Computed values

compound & space group & theory & result \\
\hline
Hf₆Si₂B & #189 & r²SCAN & average partial charge on hafnium by Bader partitioning 1.00 e; average partial charge on silicon by Bader partitioning -1.96 e; average partial charge on boron by Bader partitioning -2.07 e \\
La₂YO₃ & #164 & r²SCAN & average partial charge on lanthanum by Bader partitioning 1.28 e; average partial charge on yttrium by Bader partitioning 1.94 e; average partial charge on oxygen by Bader partitioning -1.50 e \\
Rb2AgCdF6 & I4/mmm & r²SCAN & average partial charge on rubidium by Bader partitioning 0.91 e; average partial charge on silver by Bader partitioning 1.25 e; average partial charge on cadmium by Bader partitioning 1.50 e; average partial charge on fluorine by Bader partitioning -0.76 e \\
Y₂ZrCu₄Si₄ & #71 & r²SCAN & average partial charge on yttrium by Bader partitioning 1.64 e; average partial charge on zirconium by Bader partitioning 1.53 e; average partial charge on copper by Bader partitioning -0.35 e; average partial charge on silicon by Bader partitioning -0.85 e \\
HoCoIn₅ & #123 & r²SCAN & average partial charge on holmium by Bader partitioning 1.37 e; average partial charge on cobalt by Bader partitioning -0.49 e; average partial charge on indium by Bader partitioning -0.18 e \\
Ca₆Cu₂Ag & #71 & r²SCAN & average partial charge on copper by Bader partitioning -1.83 e; average partial charge on silver by Bader partitioning -2.29 e \\
Ni₆CuGa₅ & #65 & r²SCAN & average partial charge on nickel by Bader partitioning -0.30 e; average partial charge on copper by Bader partitioning 0.02 e; average partial charge on gallium by Bader partitioning 0.35 e \\
AsS₅Cl & #1 & r2SCAN+rVV10 & average partial charge on arsenic by Bader partitioning 0.98 e; average partial charge on sulfur by Bader partitioning -0.10 e; average partial charge on chlorine by Bader partitioning -0.48 e \\
Ti₃NiGa₂ & #123 & r²SCAN & average partial charge on titanium by Bader partitioning 1.07 e; average partial charge on nickel by Bader partitioning -1.27 e; average partial charge on gallium by Bader partitioning -0.97 e \\
Hf₃NiPd₂Ga₃ & #174 & r²SCAN & average partial charge on hafnium by Bader partitioning 1.65 e; average partial charge on nickel by Bader partitioning -1.38 e; average partial charge on palladium by Bader partitioning -1.39 e; average partial charge on gallium by Bader partitioning -0.26 e \\
Sb₅O₇F & #12 & r2SCAN+rVV10 & average partial charge on antimony by Bader partitioning 1.96 e; average partial charge on oxygen by Bader partitioning -1.29 e; average partial charge on fluorine by Bader partitioning -0.81 e \\
Cs₂TlRh₃F₁₂ & #166 & r²SCAN & average partial charge on cesium by Bader partitioning 0.95 e; average partial charge on thallium by Bader partitioning 0.89 e; average partial charge on rhodium by Bader partitioning 1.69 e; average partial charge on fluorine by Bader partitioning -0.65 e \\
Sr2RhPdIn4 & Amm2 & r²SCAN & average partial charge on strontium by Bader partitioning 1.35 e; average partial charge on rhodium by Bader partitioning -1.17 e; average partial charge on palladium by Bader partitioning -1.09 e; average partial charge on indium by Bader partitioning -0.11 e \\
Mo₂O₄(PO₄) & #19 & r2SCAN+U & average partial charge on molybdenum by Bader partitioning 2.90 e; average partial charge on phosphorus by Bader partitioning 3.92 e; average partial charge on oxygen by Bader partitioning -1.21 e \\
MnPtGe & #62 & r²SCAN & average partial charge on manganese by Bader partitioning 0.98 e; average partial charge on platinum by Bader partitioning -1.33 e; average partial charge on germanium by Bader partitioning 0.34 e \\
Zr2CoPd & C2/m & r²SCAN & average partial charge on zirconium by Bader partitioning 1.46 e; average partial charge on cobalt by Bader partitioning -1.51 e; average partial charge on palladium by Bader partitioning -1.42 e \\